According to DFT-PBEsol, orthorhombic Ge2 Si8 Ta2 W3 [Fmm2] ((001) in-plane biaxial strain of +3%, no out-of-plane cell relaxation) has a N(E) within ~0.4 eV of E_F of 0.265 states/eV per atom, a ΔE vs. the undeformed cell of 36.44 meV per atom and a mean biaxial stress (tension positive) of 12.91 GPa.
According to DFT-r2SCAN, tetragonal Al7 Ni1 Pt2 Ru4 [P4mm] (-2.4% [110] uniaxial strain, lateral dimensions fixed) has a N(E) within ~0.4 eV of E_F of 0.409 states/eV per atom and a uniaxial tensile stress (negative in compression) of -9.713 GPa.
As measured, MnAs (NiAs type, P63/mmc) has an ordered moment of 3.5 μB (powder, for Mn, 130 K, magnetic form factor extrapolated to zero scattering vector, neutron diffraction). According to revPBE, orthorhombic manganese arsenide [Pnma] (remark: doubtful) has a N(E) within ~0.4 eV of E_F of 0.556 states/eV per atom, a spin polarisation in the vicinity of the Fermi level of -5.88 % and a highest spin magnetic moment among all atomic sites of 3.413 Bohr magnetons.
According to DFT (LDA), cubic Au1 In1 Mn1 Ni1 [F-43m] has a N(E) within ~0.4 eV of E_F of 0.583 states/eV per atom, a spin polarisation in the vicinity of the Fermi level of -29.18 % and a highest spin magnetic moment among all atomic sites of 3.620 Bohr magnetons.
At the DFT-PBEsol level, trigonal Mo2 N3 W1 [P-3m1] ((0001) in-plane biaxial strain of +3%, no out-of-plane cell relaxation) shows a N(E) within ~0.4 eV of E_F of 0.484 states/eV per atom, a ΔE vs. the undeformed cell of 43.79 meV per atom and a mean biaxial stress (tension positive) of 22.33 GPa.
At the DFT-PBE level, trigonal C2 Nb2 Ta1 W1 [P3m1] ((0001) in-plane biaxial strain of -3%, no out-of-plane cell relaxation) shows a N(E) within ~0.4 eV of E_F of 0.381 states/eV per atom, a ΔE vs. the undeformed cell of 49.98 meV per atom and a mean biaxial stress (tension positive) of -20.68 GPa.
According to SCAN, hexagonal Mo2 Re1 S8 Ti1 [P-6m2] ([11-20], [1-100] shear strain component = +3%) (remark: doubtful) has a N(E) within ~0.4 eV of E_F of 0.263 states/eV per atom.
According to DFT-PBEsol, orthorhombic Fe1 Ge2 La1 Pd1 [F222] has a N(E) within ~0.4 eV of E_F of 0.745 states/eV per atom and a highest spin magnetic moment among all atomic sites of 2.110 Bohr magnetons.
At the DFT-PBEsol level, rhombohedral indium [R-3m] shows a N(E) within ~0.4 eV of E_F of 0.421 states/eV per atom and a highest Γ-point phonon frequency of the simulation cell of 139.4 1/cm.
At the DFT (LDA) level, monoclinic Ir3 O8 Ti1 [P2/m] (+1% [001] uniaxial strain) shows a N(E) within ~0.4 eV of E_F of 0.396 states/eV per atom, a ΔE vs. the undeformed cell of 0.305 meV per atom and a uniaxial tensile stress (negative in compression) of 0.947 GPa.
At the rSCAN level, tetragonal Mn1 Pd2 Sb1 [P4/mmm] (spin polarization neglected) (remark: doubtful) shows a N(E) within ~0.4 eV of E_F of 1.187 states/eV per atom.
At the DFT-r2SCAN level, monoclinic Co3 Ni2 Si10 [C2/m] ([100], [010] shear strain component = +6.75%) shows a N(E) within ~0.4 eV of E_F of 0.195 states/eV per atom, a ΔE vs. the undeformed cell of 10.72 meV per atom and a shear stress σ_s of 4.254 GPa.